DFT results

Measurements on V2O5 (Pmmn) find a formation enthalpy of -373 kcal/mol, or -2.311 eV/atom (298 K). When vanadium pentoxide (V2O5) in Pmm2 is calculated with LDA, the formation energy is -2.57 eV/atom.
When Re3As2S3 in P-62m is calculated with PET-OMAD-S (machine-learned potential), the formation energy is 0.13 eV/atom.
We ran SCAN on La2PdZn in P4/mmm (remark: doubtful: it includes the strain energy of another functional's geometry) and found that its formation energy is -0.58 eV/atom.
We ran r2SCAN on HfTa2C2Si in P3m1 (remark: doubtful: it includes the strain energy of another functional's geometry) and found that its formation energy is -0.65 eV/atom.